First-principles data

GeSi3C3Sn in Pm, As substituting for Sn, 1 in 4
functional: r²SCAN+SOC
DOS near EF (about ±0.4 eV): 0.061 states/eV per atom

ordered Hf0.75Zr0.25Se1.5Te0.5 in P2/m, neutral interstitial H atom (H_i), 24-atom supercell, elemental reference states
functional: r²SCAN+D3(BJ)
formation energy: 0.94 eV

TiVInC in P6_3mc
functional: PBEsol
DOS near EF (about ±0.2 eV): 0.608 states/eV per atom
polycrystalline shear modulus in the Voigt-Reuss-Hill approximation: 94.66 GPa
VRH Young's modulus: 232.2 GPa
C11: 252.1 GPa
C12: 49.94 GPa
C13: 104.3 GPa

Ca9Ag18Cd2Ga16 in I4mm, near configuration
functional: r²SCAN+SOC
remark: doubtful: it includes the strain energy of another functional's geometry
defect–defect interaction energy (negative if attractive): -0.053 eV